compound, symmetry, case, method, cell parameter a [Å], b lattice parameter [Å], cell length c [Å], mass density [g cm⁻³], mean NN distance [Å], shortest bond length from In to its first coordination sphere [Å]
monoclinic In₂SrBaO₅, #9, uniaxially strained by +0.5% along [100], GGA-PBE, 17.45, 6.164, 5.973, 5.865, 2.213, 2.046